Formula & Symmetry & Case & Functional & Remark & Result \\
\hline
Y$_2$IrIn & P4/mmm & Zn substitutional on In, site fraction 1/8 & HSE06 hybrid DFT & doubtful: it includes the strain energy of another functional's geometry & substitutional energy 0.54 eV \\
V$_2$Al$_3$ & P4/m & Cd substitutional on Al (next to 6 Al and 6 V), site fraction 1/18 & PET-MAD-S 1.6 (machine-learned potential) & - & substitutional energy 1.31 eV \\
K$_2$SnSe$_3$ & P$\bar{1}$ & neutral native Sn interstitial, vs. pure elements, 36 atoms/cell & HSE06 hybrid DFT & - & E$_f$ 0.98 eV \\
Ge$_2$SeTe & R3m & Bi substitutional on Te, site fraction 1/7 & r2SCAN meta-GGA & - & computed widest gap in the density of states around E$_F$ 0.399 eV; computed HOMO-LUMO energy gap ΔE$_{HL}$ 0.000 eV \\
TaMnB$_4$ & P6/mmm & neutral vacant B site, 48-atom simulation cell & TM & doubtful & total spin magnetic moment of the cell 0.400 μ_B \\
MgAu$_2$F$_8$ & C2/m & isolated sheet, layer number N = 1 & rVV10 & - & enthalpy of formation -1.76 eV/atom \\
Cs$_2$Se$_2$O$_5$ & P1 & neutral vacant O site (site 4 of 5), vs. pure elements, 27 atoms/cell & AM05 & doubtful: it includes the strain energy of another functional's geometry & E$_f$ 1.65 eV \\
double perovskite strontium aluminum tantalate & Fm$\bar{3}$m & Ga substitutional on Al, site fraction 1/4 & HSE06 hybrid DFT & - & computed widest gap in the density of states around E$_F$ 5.295 eV; computed HOMO-LUMO energy gap ΔE$_{HL}$ 5.295 eV \\